1. Ho₂S₃ (holmium sesquisulfide) (space group R3̄): DFT (r2SCAN) volume 25.9 Å³/atom
2. Co₄NaSe₄ (space group Pmm2): DFT (r2SCAN) volume 22.3 Å³/atom
3. Bi₅Pd₃Cs (space group P6/mmm): DFT (r2SCAN) volume 31.3 Å³/atom
4. Fe₃O₂F₅ (space group C2): r2SCAN+U volume 11.3 Å³/atom
5. Al₇Na₃P₈ (space group P3̄m1): r2SCAN+rVV10 volume 19.4 Å³/atom
6. InPaO4 (space group P2/c): r2SCAN+rVV10 volume 12.7 Å³/atom
7. MnPa2O6 (space group Cmcm): r2SCAN+U volume 12.6 Å³/atom
8. InZrPt₂ (space group Fm3̄m): DFT-PBE volume 18.4 Å³/atom
9. AlNaGe₂O₆ (space group P4̄): DFT (r2SCAN) volume 15.0 Å³/atom
10. Mn₄AsCl₅ (space group P2/m): r2SCAN+U+rVV10 volume 28.3 Å³/atom
11. B2 AlOs: DFT-PBE volume 13.8 Å³/atom
12. C₄O₂N₃Cl₃ (space group Imm2): r2SCAN+D4 volume 17.7 Å³/atom
13. Rh₃SrSi₂ (space group Imma): DFT (r2SCAN) volume 16.5 Å³/atom
14. MoEuO₄Br (space group C2/m): DFT (r2SCAN) volume 18.9 Å³/atom
15. ordered Y₂Se₂.₅S₀.₅ (space group Pmc2₁): DFT (r2SCAN) volume 24.1 Å³/atom
16. IrSeBr (space group Pnma): r2SCAN+rVV10 volume 21.1 Å³/atom